Calculated properties

| Crystal | Space group | Method | Result |
|---|---|---|---|
| Au3NaK2C6 | C2/m, No. 12 | DFT-r2SCAN | mean nearest-neighbour (NN) distance of sodium for a coordination number of 8 2.867 Å; mean nearest-neighbour (NN) distance of potassium for a coordination number of 8 3.016 Å |
| NaAuPbTe2 | P2/c | DFT-r2SCAN | mean nearest-neighbour (NN) distance of sodium for a coordination number of 8 3.241 Å |